Simulation summary

We ran r2SCAN+rVV10 shifted to the HSE06 gap on Al2Te3 (dialuminum tritelluride) (Cc) and found that its refractive index n (λ → ∞) is 2.71, its high-frequency dielectric constant ε∞ is 7.36, its refractive index n (λ = 589 nm) is 3.00, its optical birefringence (λ → ∞) is 0.013, its double refraction for 589 nm light is 0.061 and its lowest photon energy with direct absorption coefficient α_dir ≥ 1 μm⁻¹ is 2.55 eV.